DFT results

Calculations on rhombohedral ordered Hf$_{0.75}$Zr$_{0.25}$O$_2$ (R$\bar{3}$m) (under 5 GPa pressure) with PBEsol yield an electron effective mass m* of 0.97 m0.